- AcN (actinium mononitride) (space group Fm-3m), start: HSE06: GW (G0W0 from HSE06) calculated E$_{g}$ 0.82 eV
- RbBiO$_{2}$ (space group R-3m): DD-r2SCANH with spin-orbit coupling calculated E$_{g}$ 1.89 eV
- CoGaCrS$_{4}$ (space group P3m1): HSE06 calculated E$_{g}$ 0.40 eV
- cubic dizirconium carbide: r²SCAN calculated E$_{g}$ 0.00 eV
- Na$_{2}$Sb$_{4}$O$_{7}$ (space group C2/c): DD-r2SCANH with spin-orbit coupling calculated E$_{g}$ 5.03 eV
- CsClF$_{4}$ (space group Cmmm): HSE06 calculated E$_{g}$ 5.85 eV
- BiInSe$_{2}$S (space group R3m): r2SCAN+rVV10 calculated E$_{g}$ 1.34 eV
- LiSbS$_{2}$ (space group C2/c): HSE06 calculated E$_{g}$ 0.89 eV
- K2Mg2H3F3 (space group R-3m), start: r²SCAN: GW (G0W0 from r2SCAN) calculated E$_{g}$ 7.84 eV
- Ni$_{3}$GeTe$_{2}$ (space group P6$_{3}$/mmc): r2SCAN+rVV10 calculated E$_{g}$ 0.00 eV
- Li$_{7}$Lu$_{2}$Ir$_{3}$ (space group P4/mmm): PBEsol calculated E$_{g}$ 0.00 eV
- LaAuOF2 (space group Pnma): HSE06 calculated E$_{g}$ 3.97 eV